First-principles data

Task: estimate the r²SCAN on r²SCAN+rVV10 geometries result for intact adsorbed SiH3(NMe2) on bare Al(111) slab (surface coverage 0.91 nm⁻²).
Answer: work function with the adsorbate 3.14 eV

Q: What does r²SCAN on r²SCAN+rVV10 geometries give for intact adsorbed ZrCl4 on bare cubic TaN(100), distorted (coverage 0.65 per nm²) (remark: the thin slab distorts; the surface is metastable, as it has a lower form)?
A: The work function with the adsorbate is 3.62 eV.

Q: What does r²SCAN on r²SCAN+rVV10 geometries give for intact adsorbed NH2 on bare W(110) slab (surface coverage 0.88 nm⁻²) (remark: at best metastable, as a reacted form is lower)?
A: The work function with the adsorbate is 4.53 eV.

Task: estimate the r²SCAN on r²SCAN+rVV10 geometries result for intact adsorbed SiH2(NEt2)2 on H_fcc/Ru(0001) at θ_H = 1 (surface coverage 0.63 nm⁻²) (remark: at best metastable, as a reacted form is lower).
Answer: work function with the adsorbate 4.05 eV

Q: What does r²SCAN on r²SCAN+rVV10 geometries give for intact adsorbed Hf(OtBu)4 on bare Cu(111) slab (surface coverage 0.67 nm⁻²)?
A: The work function with the adsorbate is 3.72 eV.

Task: estimate the r²SCAN on r²SCAN+rVV10 geometries result for intact adsorbed AsH3 on bare Co(0001) (coverage 1.19 per nm²) (remark: at best metastable, as a reacted form is lower).
Answer: work function with the adsorbate 4.24 eV

Q: What does r²SCAN on r²SCAN+rVV10 geometries give for reacted CF2 (split into CF (on Si and Ti) and F (on Ti)) on pristine (001) facet of C54-type TiSi$_2$ (surface coverage 0.64 nm⁻²) (remark: the thin slab distorts; the surface is metastable, as it has a lower form; other products may be lower)?
A: The work function with the adsorbate is 4.23 eV.